Q: What does GGA-PBE give for tetragonal ordered Sc₀.₅In₀.₅N in P4/mmm (remark: doubtful)?
A: The m_h* (harmonic average over directions) is 0.518 m_0.